crystal & symmetry & system & theory & remark & result \\
\hline
interstitial O near the interface of amorphous ZrO2 on amorphous Al2O3 & - & 5.3 Å into the amorphous ZrO2 from interface 1, bonded to 3 Zr at charge +2, bonded to 3 Zr at charge -2, Fermi level at the VBM of amorphous ZrO2, against O2 molecules & HISS & one site in one model; the defect moves or rebonds away from this site; not converged with the cell's size; its depth differs with its charge; not checked against measurements & formation energy (charge +2) -2.03 eV \\
Al-site Cu at the commensurate Al₃Sc(111)/TaN(0001) heterointerface, with TaN in the WC structure type and N-terminated & - & 0.87 nm² of interface per solute atom, surface cell ratio 1:4, relative rotation 0°, residual TaN strain -1.6% / -1.6% & RPBE & not checked against measurements; an idealized interface, with no sites tried inside the TaN & segregation energy from a substitutional site in bulk Al3Sc (negative if bound) (most stable site) 0.10 eV \\
hydroxylated α-cristobalite SiO₂(101) (single silanols, 4.9 OH/nm²) & - & surface O atom (bonded to Si, and to Y of the adsorbate; accepting an H bond from O; 0.3 Å below the adsorbate-free surface's top heavy atom) beside the adsorbed product of the step O-H* + YCp3 → O-Y(C5H5)2* + CpH, surface coverage 0.61 nm⁻² & r2SCAN ΔSCF on r2SCAN+rVV10 geometries & its lab check passed, but had no case like this; the product may have lower forms & core-level O 1s binding energy (from the vacuum level of the adsorbate-free surface, calibrated to one measured line) 535.82 eV; core-level O 1s binding-energy shift (relative to the substrate's own line) -2.15 eV; initial-state part of the O 1s shift (relative to the substrate's own line) -1.43 eV; final-state (screening) part of the O 1s shift (relative to the substrate's own line) -0.72 eV \\
O-site vacancy in amorphous quaternary In–Sn–Zn–O, In:Sn:Zn = 4:1:1 & - & mean over 3 sites with 1 In + 1 Sn + 1 Zn around the O site, Fermi level at the conduction band minimum, against ½O2 & HSE & a learned potential made the glass; not checked against measurements & formation energy (charge +2) 2.53 eV \\
amorphous oxide of In and Zn in the atomic ratio 1:1 & - & metal atom (of those within 4 Å) whose 1s level changes most at an O vacancy (charge +2) & LAK ΔSCF on r2SCAN geometries & not checked against measurements; a learned potential made the glass; some sites aren't minima in HSE06; some sites include a lasting rearrangement of the glass & scatter (1σ) of the core-level In 3d binding-energy shift (over 15 sites where that is In) 0.27 eV \\
bare W(110) surface & - & ordered monolayer of the phosphonic acid C11H26NO3P (R-PO(OH)2 → RPO3H* + ½ H2, R = 11-aminoundecyl), 4.04 molecules/nm², 2 per cell & BEEF-vdW on rev-vdW-DF2 geometries & not checked against measurements & reaction energy per molecule (from the uncoated surface and the gas, negative if favourable) -3.02 eV; work function of the uncoated surface 5.07 eV \\
monoclinic HfO₂ & - & N-on-O substitution neighboring a S-on-O substitution, most favourable atomic arrangement for each defect charge & DD-r2SCAN & not checked against measurements & lowest principal value of the elastic dipole (positive if it expands the crystal) (charge -1, Fermi level at the valence band top) -0.2 eV; middle principal value of the elastic dipole (positive if it expands the crystal) (charge -1, Fermi level at the valence band top) 12.3 eV; highest principal value of the elastic dipole (positive if it expands the crystal) (charge -1, Fermi level at the valence band top) 25.3 eV \\
oxygen-vacancy–hydrogen complex near the interface of an amorphous Al₂O₃ film on amorphous InGaZn₄O₇ & - & at a depth of 0.4 Å in amorphous Al₂O₃ from interface 2 & HSE & one site in one model; the defect moves or rebonds away from this site; a lower state of another sort isn't counted; an unsure charge correction; a lower structure may be missing; the passivant doesn't stay bonded at the defect; includes a wider rearrangement of the stack; not checked against measurements & binding energy (positive if bound) relative to interstitial H 4.5 Å into the amorphous Al2O3 (Fermi level at the VBM of amorphous InGaZn4O7) -0.91 eV; binding energy (positive if bound) relative to interstitial H 4.5 Å into the amorphous Al2O3 (Fermi level at mid-gap of amorphous InGaZn4O7) -0.91 eV; binding energy (positive if bound) relative to interstitial H 4.5 Å into the amorphous Al2O3 (Fermi level at the CBM of amorphous InGaZn4O7) -0.91 eV \\
amorphous oxide of Ga and Zn in the atomic ratio 5:1 & - & O atom (bonded to 2 Ga and 1 Zn; 3.27 Å from the defect) at an O vacancy holding two H (charge 0; as two H on metals; the missing O was bonded to 3 Ga; nearest metals Ga at 1.7 Å, Ga at 1.9 Å, Ga at 2.1 Å, Zn at 2.9 Å and Ga at 3.0 Å) & HSE06 on r2SCAN geometries & such values missed their lab check; a learned potential made the glass & quadrupole coupling C_Q of ¹⁷O 6.23 MHz \\
a Si dangling bond (backed by two O and one Si) near the interface of SiO2 on Si(111) & - & 1.4 Å into the amorphous SiO2 from interface 1, total charge 0, reaction: Si• + H2O → Si-OH + H & r2SCAN + harmonic transition-state theory & one path at one site in one model; the bonds that change differ from those named; the released atom ends up bonded, not free; an end point may not be fully relaxed; only one step of a longer route, starting from an intermediate; only H's modes are counted; no tunnelling; not checked against measurements & kinetic isotope effect on the reverse rate, hydrogen over deuterium (at 125 °C) 2.8; kinetic isotope effect on the reverse rate, hydrogen over deuterium (at 400 °C) 1.9 \\
gas-phase addition Mo((CH3)3CN)2Cl2 + N2H4 → Mo((CH3)3CNH)((CH3)3CN)(NH2NH)Cl2 & - & - & ωB97X-D3(BJ) & - & reaction entropy at 298 K and 1 bar -195.5 J/(mol K); zero-point contribution to the reaction enthalpy 11.4 kJ/mol \\
regular Al-O bond near the interface of Al₂O₃-covered In₀.₅Ga₀.₅As(001) (As-terminated) & - & 1.0 Å into the amorphous Al2O3 from interface 1, the upper As-terminated (001) face of In0.5Ga0.5As against Al2O3, total charge 0, reaction: Al-O + HCl → Al-Cl + H-O & r2SCAN+rVV10 & one path at one site in one model; the bonds that change differ from those named; an end point may not be fully relaxed; more than one step, with one saddle converged; the path dips below its start; not checked against measurements & forward barrier 1.21 eV \\
alpha-Al₂O₃ & R3̄c & Pb-on-Al substitution, charge 0, spin 1/2, about C3 symmetry, nucleus: Pb with 6 O at 2.10 to 2.33 Å, part of the defect and with the most spin & r2SCAN on HSE06 geometries & the isotropic part lacks core polarization & isotropic ²⁰⁷Pb hyperfine coupling a 41990 MHz; axial ²⁰⁷Pb hyperfine coupling b (A∥ = a + 2b) 38.8 MHz \\
Si₂CN₄ & Aea2 & K-on-Si substitution & HSE & - & distance from the K atom to its nearest neighbour, N (charge -2) 2.53 Å; displacement of the K atom from the lattice site (charge -2) 1.61 Å; distance from the K atom to its nearest neighbour, N (charge -3) 2.50 Å; displacement of the K atom from the lattice site (charge -3) 1.34 Å \\
surface step (CH₃)₃CNH₂* + O* → (CH₃)₃CNH* + OH* on an Mo(110) slab carrying 10.7 preadsorbed O atoms per nm² & - & in-plane cell area 1.12 nm² & r2SCAN+rVV10//rev-vdW-DF2 & the same calculation in rev-vdW-DF2 missed its lab check on clean surfaces' barriers; the layer has a lower arrangement that the search missed; the layer rearranges into a higher form than its reference, and a lower one may exist & activation barrier from the separately adsorbed reactants 1.13 eV; energy of the transition state less that on the clean surface, both relative to the gas 0.63 eV \\
Cl on O's site in amorphous In-Ga-Zn oxide (In:Ga:Zn = 1:3:2) & - & at an O site originally bonded to Ga at 1.85 Å, In at 2.09 Å, In at 2.09 Å & HISS & a learned potential made the glass; not checked against measurements; one site in one model & Fermi level, counted upwards from the conduction band minimum, at which the ion takes two electrons and parts into a neutral O vacancy and a distant ion (charge +1) 0.11 eV \\
wurtzite AlN & P6₃mc & Co-on-Al substitution, charge -1, spin 3/2, about C3v symmetry, nucleus: Al with 4 N at 1.86 to 1.90 Å, 3.07 Å from the atom with the most spin, mean of 3 alike & DD-PBE0 on HSE06 geometries & - & quadrupole coupling eQVzz/h of ²⁷Al -2.84 MHz; net spin on the atom (in its Voronoi cell) 0.004 electrons \\
In-Ga-Zn oxide (amorphous, 5:1:6 metal atomic ratio) & - & metal atom (of those within 4 Å) whose 1s level changes most at interstitial H (charge +1) & r²SCAN & such values missed their lab check, which had only other elements; a learned potential made the glass; some sites include a lasting rearrangement of the glass & size of the quadrupole coupling C_Q of ¹¹⁵In (mean over 13 sites where that is In) 224 MHz; size of the quadrupole coupling C_Q of ¹¹⁵In (lowest of 13 sites where that is In) 125 MHz; size of the quadrupole coupling C_Q of ¹¹⁵In (highest of 13 sites where that is In) 340 MHz; scatter (1σ) of the size of the quadrupole coupling C_Q of ¹¹⁵In (over 13 sites where that is In) 63 MHz \\
NH₂ on Si(100)-(2×1) with each dimer atom capped by a single Br & - & coverage 0.85 × 10¹⁴ cm⁻², molecular state & rev-vdW-DF2//r2SCAN+rVV10 & not checked against measurements; at best metastable, as a reacted form is lower in r2SCAN+rVV10; a bond of the surface opens & adsorption energy (negative if bound) -1.56 eV \\
In-Ga-Zn oxide (amorphous, 2:3:1 metal atomic ratio) & - & Ga atom (bonded to 4 O; to 5 O without the defect; 3.86 Å from the defect) at interstitial H (charge -1; as a hydroxyl; nearest metals Zn at 2.4 Å, In at 2.5 Å, In at 2.5 Å, Ga at 2.7 Å and Ga at 2.7 Å) & r²SCAN & such values missed their lab check; a learned potential made the glass; metals trap two of the electrons, and in HSE06 such forms are almost never as stable as charge +1 & quadrupole coupling C_Q of ⁷¹Ga -9.5 MHz; field-gradient asymmetry η 0.71 \\
zinc-blende SiGe & F4̄3m & C-on-Si substitution neighboring a Ge vacancy, ordered alloy, total magnetic moment 0 μB for q = 0 and 1 μB for q = -1 & DD-r2SCAN & the same atoms are lower as another defect; the spin is unsure; may be a broken-symmetry spin state & mass-weighted displacement ΔQ between the charge states (0/-1) 5.41 amu^½ Å; largest displacement of an atom between the charge states (0/-1) 0.52 Å \\
gaseous GeMe3(OH) & - & name: hydroxytrimethylgermane & binary-encounter-Bethe (BEB) theory on G0W0 levels//ωB97X-D3(BJ) & not checked against measurements & electron-impact ionization rate coefficient (Maxwellian electrons, kT = 2 eV) 2.6e-16 m³/s; electron-impact ionization rate coefficient (Maxwellian electrons, kT = 3 eV) 2.5e-15 m³/s; electron-impact ionization rate coefficient (Maxwellian electrons, kT = 5 eV) 1.8e-14 m³/s; electron-impact ionization rate coefficient (Maxwellian electrons, kT = 10 eV) 1e-13 m³/s \\
clean GaSb (110) & - & reaction PH2C(CH3)3(g) → PHC(CH3)3* + H* (dissociative adsorption; PHC(CH3)3 goes to the Ga atom and H to the Sb atom) at two bonded surface atoms (bare Ga and bare Sb), A = 1.58 nm² per surface cell & transition-state theory on rev-vdW-DF2//r2SCAN+rVV10 & r2SCAN+rVV10 missed its lab check on barriers & log10 of the rate constant of crossing the barrier in s⁻¹ (from the adsorbed state, 400 °C) 2.5; log10 of the rate constant of crossing the barrier in s⁻¹ (from the adsorbed state, 550 °C) 4.4; log10 of the rate constant of crossing the barrier in s⁻¹ (from the adsorbed state, 700 °C) 5.8 \\
bixbyite In₂O₃ & - & N-on-O substitution neighboring a N-on-O substitution, charge state +2, C2 symmetry & RPBE at r2SCAN's lattice & - & bond length N-N (at the defect) 1.298 Å \\
4-atom Ta cluster on clean beta-phase Si₃N₄(0001) & - & lowest-energy structure found, unreacted with the surface & HSE06+D3(BJ)//r2SCAN+rVV10 & the same calculation in r2SCAN+rVV10 missed its lab check; an atom lies within the surface; the intact adatom is only metastable; rests on an intact structure that is metastable against reacting with the surface; the surface is metastable, as it has a lower form & binding energy per atom against isolated adatoms (positive if bound) -0.50 eV \\
otherwise H-saturated Ge(110) surface & - & gain peak (mostly the antisymmetric stretch of H bonded to B and Ge) in the infrared difference spectrum (after less before, reacting groups only, field normal to the surface, 20 cm-1 line width) of the step B2H6(g) → BH3* + BH3(g) (at two bonded surface atoms (bare Ge and bare Ge)), in-plane cell area of 1.4 nm² & r2SCAN+rVV10 & the product may have lower forms & harmonic wavenumber 1393 cm-1 \\
As2Se3 & C2/m & Bi on As's site, on the 4i site with 3 Se neighbours at a mean 2.47 Å & DD-RSH-CAM & - & distance from the Bi atom to its nearest neighbour, Se (charge 0) 2.69 Å; displacement of the Bi atom from the lattice site (charge 0) 0.32 Å \\
metal-insulator-metal stack (amorphous HfO₂, TiN(111) electrodes, O excess of 5.2 atoms/nm²) & - & O atom (bonded to 1 Hf at 2.09 Å and 3 Ti at 2.12 to 2.19 Å; 1.3 Å outside the electrode's outer plane) in a stack & PBEsol ΔSCF on r2SCAN geometries & atoms' shifts narrowly missed their lab check; one small model of the interface; the stack has a lower, rebuilt form; the oxide's binding energies are probably too high & core-level O 1s binding energy (from the Fermi level, calibrated to one measured line) 531.37 eV \\
amorphous In-Ga-Zn oxide (In:Ga:Zn = 1:3:6) & - & Zn atom (neighbours O at 1.93, 2.01 and 2.04 Å; H at 1.64 Å; nearest metal Zn at 2.92 Å; 1.64 Å from the defect) at an O vacancy holding two H (charge +2; as one H on metal and a hydroxyl; the missing O was bonded to 4 Zn; nearest metals Zn at 1.8 Å, Zn at 2.1 Å, Zn at 2.7 Å, Zn at 2.9 Å and Ga at 3.5 Å) & LAK on r2SCAN geometries & such values missed their lab check; a learned potential made the glass & quadrupole coupling C_Q of ⁶⁷Zn -16.0 MHz; field-gradient asymmetry η 0.40 \\
Ru(Me-amd)2(CO)2 adsorbed on Al-terminated RuAl(100) precovered with 22.3 Ru per nm² & - & 1.61 nm² cell, Me-amd: N,N'-dimethylacetamidinate & RPBE//rev-vdW-DF2 & the same calculation in rev-vdW-DF2 missed its lab check on clean surfaces; an adsorbed state may be short-lived; the search may have missed a lower arrangement of the layer; it binds differently on the clean surface & change in adsorption energy from the clean surface (positive if weaker) -2.80 eV \\
(0001)-oriented wurtzite Al₀.₆₇Sc₀.₃₃N between short-circuited titanium-terminated TiN(111) electrodes & - & 8 cation planes thick, ordered alloy with zigzag chains of the rarer cation, rock-salt TiN strained to fit the film, abrupt single-domain model, with Nb in place of the metal of the electrode's first plane at its top interface, at the bottom electrode & RPBE on r2SCAN+rVV10 geometries & the same calculation in r2SCAN+rVV10 missed its lab check; the electrode is strained by up to 5.6%; includes any change in the interface's bonding & change in the electron barrier on polarization switching (pointing away from the electrode minus toward it) -1.00 eV \\
reaction CH3OH* → CH3* + OH* on Ru(0001) precovered with 1.3 dmpd per nm² & - & 1.59 nm² cell, dmpd: 2,4-dimethylpentadienyl & r2SCAN+rVV10//rev-vdW-DF2 & the same calculation in rev-vdW-DF2 missed its lab check on clean surfaces' barriers; a structure isn't fully relaxed; the clean surface's cell may differ in width & energy of the transition state less that on the clean surface, both relative to the gas -0.17 eV \\